Task: estimate the r2SCAN result for CrAl (P4/nmm).
Answer: N(E) within ~0.2 eV of EF 0.423 states/eV per atom and average vF 4.087 10⁵ m/s

Task: estimate the HSE06 result for a film with its surfaces parallel to the (010) planes of La6Ag5Al (about 8 Å thick ({110} on the underlying cubic axes), with Au for the outermost Ag).
Answer: N(E) within ~0.2 eV of EF 0.697 states/eV per atom

Q: What does HSE12 give for Y7Pt2Se2 (010) (Imm2) (15.1 Å film)?
A: The N(E) within ~0.2 eV of EF is 0.609 states/eV per atom.

Task: estimate the HSE06 result for TaCoAl2 (110) (P4/mmm) (12.0 Å film).
Answer: N(E) within ~0.2 eV of EF 0.287 states/eV per atom, spin polarisation in the vicinity of the Fermi level 5.55 % and maximum atom-resolved spin moment 1.654 Bohr magnetons

Task: estimate the HISS result for IrAl2 (P-62m).
Answer: N(E) within ~0.2 eV of EF 0.172 states/eV per atom

Q: What does r2SCAN give for the (001) surface of CrAl8 (I4/mmm) (5.9 Å film)?
A: The N(E) within ~0.2 eV of EF is 0.530 states/eV per atom, the spin polarisation in the vicinity of the Fermi level is -3.69 % and the maximum atom-resolved spin moment is 3.782 Bohr magnetons.

Task: estimate the HSE06 result for PtSTe (P21/m).
Answer: N(E) within ~0.2 eV of EF 0.197 states/eV per atom

Task: estimate the optB88-vdW result for VW2CN2 (11-20) (P-6m2) (4.3 Å film).
Answer: N(E) within ~0.2 eV of EF 0.837 states/eV per atom

Task: estimate the r2SCAN result for the (101) surface of LaTi2Ga4 (I4/mmm) (12.7 Å film).
Answer: N(E) within ~0.2 eV of EF 0.851 states/eV per atom

Q: What does HSE06 give for ordered FeGe0.5Si0.5 (110) (P4/mmm) (9.9 Å film)?
A: The N(E) within ~0.2 eV of EF is 0.266 states/eV per atom.

Task: estimate the HSE06 result for TiAuZn2 (F-43m).
Answer: N(E) within ~0.2 eV of EF 0.380 states/eV per atom and average vF 5.309 10⁵ m/s

Task: estimate the r2SCAN result for Co3Ga2Ge2 (100) (Immm) (9.7 Å film).
Answer: N(E) within ~0.2 eV of EF 0.695 states/eV per atom